Computed values

delafossite ScCuO2 in R-3m, +1.5% biaxial strain in the (11-20) plane
functional: HSE06
me*: 0.71 mₑ